LaPt2 on AlGaAs2(001) | r2SCAN | γ_int: 0.01 J/m²